Simulation summary

With r²SCAN+rVV10, we obtain for ZnScRbBr3Cl3 (space group P1, triclinic) a V/N of 31 Å3/atom.
Calculations on RbIrS2 (space group R3m) with DFT (PBEsol) yield a V/N of 21 Å3/atom.
Calculations on HgCu2SiSe4 (space group I-42m, tetragonal) (-1.5% (001) biaxial strain) with DFT (PBEsol) yield a V/N of 22 Å3/atom.
Calculations on AlCsSeS (space group Ama2, orthorhombic) (ε_[001] = +1%, uniaxial) with DFT (r2SCAN) yield a V/N of 37 Å3/atom.
With DFT (r2SCAN), we obtain for TiGeSi2O8 (space group Immm, orthorhombic) (-0.8% (001) biaxial strain) a V/N of 9 Å3/atom.
With DFT (PBEsol), we obtain for MgBe2Se2S (space group Cc) a V/N of 19 Å3/atom.
Calculations on Hf3N2O3 (space group Cmcm, orthorhombic) with PET-OMAD-S (machine-learned potential) yield a V/N of 14 Å3/atom.
With PET-OMAD-S+D3(BJ) (machine-learned potential), we obtain for Hf3ZrO8 (space group C2/m) a V/N of 12 Å3/atom.
Calculations on Ga2AsBi (space group R3m, rhombohedral) with DFT (r2SCAN) yield a V/N of 27 Å3/atom.
Calculations on CdI2-type hafnium(IV) sulfide (ε_[11-20] = -4.5%, uniaxial) with rev-vdW-DF2 yield a V/N of 21 Å3/atom.
With hybrid DFT (HSE06), we obtain for Cd7MgSSe7 (space group P3m1, trigonal) (-1% (0001) biaxial strain) a V/N of 28 Å3/atom.
Calculations on CuBa2S3 (space group Immm, orthorhombic) with MS-B86bl yield a V/N of 27 Å3/atom.